{"formula": "Pd7 Sc1", "sg": "Fm-3m", "xc": "DFT (r2SCAN)", "avg. Bader vol. (Sc) [Å³]": 9.8, "avg. Bader vol. (Pd) [Å³]": 16.1}